Task: estimate the rev-vdW-DF2 result for an ordered monolayer of the phosphonic acid C6H6F9O3P (R-PO(OH)2 → RPO3H* + H*, R = 1H,1H,2H,2H-perfluorohexyl, H* on a surface anion) on clean (10-10) facet of AlN (3.24 molecules per nm², 1 per cell) (remark: this kind of calculation missed its lab check; such tilts were far too large; protons moved, so the layer isn't quite the equation's product).
Answer: chain tilt with respect to the substrate normal 42 deg